PET-MAD corrected by r2SCAN+U, by classical dynamics predicts that orthorhombic hafnium titanate (HfTiO4) [Pmma, orthorhombic] (element: O, temperature: 1200, vacancies: 1) (remark: an upper limit, from simulated cells that differ widely) has a log10 O self-diffusivity (or upper limit) in MD simulations with a DFT-corrected force field at T = 1200 K and 1% O-site vacancy concentration of -6.68 cm²/s and a log10 partial ionic conductivity of oxygen at 1200 K with 1% of O sites unoccupied (DFT-corrected force-field MD, value or upper bound) of -0.30 S/cm.